Computed values

O_i in a melt-quenched a-InGaZnO4 model, dT/dt = -3 K/ps during the quench, site forming a peroxide in charge state 0, one O bonded to Ga (2.02 Å) and In (2.22 Å), the other to two In (2.16 and 2.24 Å)
functional: HSE06 (relaxed in HSE06)
remark: a learned potential made the glass; not checked against measurements, and a related check on crystals missed; one site in one model
transition level below conduction band (0/-1): 0.79 eV
transition level below conduction band (-1/-2): 1.31 eV
transition level above valence band (0/-2): 1.73 eV
transition level above valence band (0/-1): 1.99 eV
transition level above valence band (-1/-2): 1.47 eV